Compound & Case & Theory & Remark & Desorption energy of the gaseous product [eV] \\
\hline
amorphous SiO₂ with a surface Si-CH₃ density of 4.1 nm⁻² & etch step (*O)2Si(CH3)2 + HF(g) + NH3(g) → (*O)SiF(CH3)2 + *OH + NH3(g) (HF breaking the Si-O back bond, with NH3 as the proton's relay), Si site with initial bond lengths Si-O 1.64, 1.65 Å and Si-C 1.84, 1.85 Å, breaking the 1.64 Å bond, 1.45 nm² cell & HSE06-D3(BJ)//r2SCAN+rVV10 & not checked against measurements; a better way to the gas may need less; may include the release of crowding strain; one patch of a glass that a learned potential made; one site of one small amorphous model & 0.65 \\